r2SCAN+rVV10 gives the (001) face of In$_{2}$SnO$_{5}$ (Cmcm, orthorhombic) (film 5.2 angstroms in thickness) a calculated VBM–CBM gap of 1.30 eV.
HSE predicts that the (10-11) face of BaMg$_{2}$Ag$_{2}$Ga$_{2}$ (R-3m, rhombohedral) (film 3.9 angstroms in thickness) has a calculated VBM–CBM gap of 0.00 eV.